Computed values

Compound & Case & Theory & Remark & Result \\
\hline
melt-quenched amorphous InGaZnO$_{4}$ (quench rate 270 K/ps) & Zn atom (bonded to 6 O at 2.03 to 2.37 Å), non-defective cell, melt-quench realization 4 & LAK on r²SCAN geometries & such values missed their lab check; a learned potential made the glass & ⁶⁷Zn quadrupole coupling constant (C_Q) 12.0 MHz \\
amorphous phase of In-Ga-Zn-O with 5:1:6 cation stoichiometry & Zn atom (bonded to 4 O; 2.23 Å from the defect) at interstitial H (charge +1; as a hydroxyl; nearest metals Zn at 2.2 Å, Zn at 2.3 Å, Zn at 2.4 Å, In at 2.8 Å and In at 2.9 Å) & r2SCAN & such values missed their lab check; a learned potential made the glass & ⁶⁷Zn quadrupole coupling constant (C_Q) 16.7 MHz; asymmetry η$_{Q}$ of the quadrupole coupling tensor 0.22 \\
non-crystalline In-Zn oxide of metal composition In:Zn = 1:1 & Zn atom (bonded to 4 O at 1.97 to 2.05 Å), non-defective cell, melt-quench realization 4 & r²SCAN with semicore states & such values missed their lab check; a learned potential made the glass; the sign means little, as η is near 1 & ⁶⁷Zn quadrupole coupling constant (C_Q) -13.5 MHz \\
amorphous phase of In-Ga-Zn-O with 2:1:1 cation stoichiometry & Zn atom (bonded to 4 O; 3.72 Å from the defect) at an O vacancy (charge 0; the missing O was bonded to 3 In and 1 Zn; nearest metals Zn at 1.7 Å, In at 1.8 Å, In at 2.2 Å, In at 2.6 Å and Zn at 3.5 Å) & r2SCAN & such values missed their lab check; a learned potential made the glass & ⁶⁷Zn quadrupole coupling constant (C_Q) -6.4 MHz; asymmetry η$_{Q}$ of the quadrupole coupling tensor 0.69 \\
non-crystalline In-Zn oxide of metal composition In:Zn = 5:1 & Zn atom (bonded to 5 O at 1.98 to 2.17 Å), non-defective cell, melt-quench realization 2 & LAK on r²SCAN geometries & such values missed their lab check; a learned potential made the glass & ⁶⁷Zn quadrupole coupling constant (C_Q) -10.1 MHz \\
non-crystalline Ga-Zn oxide of metal composition Ga:Zn = 1:5 & Zn atom (bonded to 4 O; 3.73 Å from the defect) at an O vacancy (charge 0; the missing O was bonded to 4 Zn; nearest metals Zn at 1.5 Å, Zn at 1.6 Å, Zn at 2.3 Å, Zn at 2.4 Å and Zn at 3.6 Å) & r2SCAN & such values missed their lab check; a learned potential made the glass & ⁶⁷Zn quadrupole coupling constant (C_Q) 16.4 MHz; asymmetry η$_{Q}$ of the quadrupole coupling tensor 0.85 \\
amorphous phase of In-Ga-Zn-O with 1:1:4 cation stoichiometry & Zn atom (bonded to 4 O; 3.30 Å from the defect) at interstitial H (charge +1; as a hydroxyl; nearest metals In at 2.5 Å, Zn at 2.5 Å, Zn at 2.5 Å, Zn at 2.7 Å and In at 2.8 Å) & HSE06 on r²SCAN geometries & such values missed their lab check; a learned potential made the glass; includes a lasting rearrangement of the glass & ⁶⁷Zn quadrupole coupling constant (C_Q) 27.6 MHz \\
amorphous In-Zn oxide (In:Zn = 1:3) & Zn atom (bonded to 4 O at 1.92 to 2.08 Å), defect-free, quenched sample 1 & LAK on r²SCAN geometries & such values missed their lab check; a learned potential made the glass & ⁶⁷Zn quadrupole coupling constant (C_Q) 24.8 MHz \\
amorphous phase of In-Ga-Zn-O with 1:3:2 cation stoichiometry & Zn atom (bonded to 5 O at 1.93 to 2.47 Å), non-defective cell, melt-quench realization 3 & r²SCAN with semicore states & such values missed their lab check; a learned potential made the glass & ⁶⁷Zn quadrupole coupling constant (C_Q) 22.6 MHz \\
amorphous Ga-Zn oxide (Ga:Zn = 1:2) & Zn atom (bonded to 4 O; 3.95 Å from the defect) at an O vacancy holding two H (charge 0; as two H on metals; the missing O was bonded to 2 Ga and 1 Zn; nearest metals Ga at 1.8 Å, Zn at 2.0 Å, Zn at 2.5 Å, Zn at 2.6 Å and Zn at 3.5 Å) & r2SCAN & such values missed their lab check; a learned potential made the glass; includes a lasting rearrangement of the glass & ⁶⁷Zn quadrupole coupling constant (C_Q) 19.4 MHz; asymmetry η$_{Q}$ of the quadrupole coupling tensor 0.53 \\
amorphous Ga-Zn oxide (Ga:Zn = 2:1) & Zn atom (bonded to 4 O; 3.61 Å from the defect) at an O vacancy holding one H (charge +1; as H on metal; the missing O was bonded to 3 Ga; nearest metals Ga at 1.9 Å, Ga at 2.4 Å, Ga at 2.6 Å, Ga at 3.0 Å and Zn at 3.3 Å) & HSE06 on r²SCAN geometries & such values missed their lab check; a learned potential made the glass; includes a lasting rearrangement of the glass & ⁶⁷Zn quadrupole coupling constant (C_Q) -36.0 MHz \\
amorphous phase of In-Ga-Zn-O with 1:1:2 cation stoichiometry & Zn atom (bonded to 4 O; 3.08 Å from the defect) at an O vacancy (charge +2; the missing O was bonded to 2 Ga and 1 Zn; nearest metals Ga at 2.1 Å, Zn at 2.4 Å, Zn at 3.1 Å, Ga at 3.2 Å and Zn at 3.5 Å) & r2SCAN & such values missed their lab check; a learned potential made the glass & ⁶⁷Zn quadrupole coupling constant (C_Q) -17.2 MHz; asymmetry η$_{Q}$ of the quadrupole coupling tensor 0.58 \\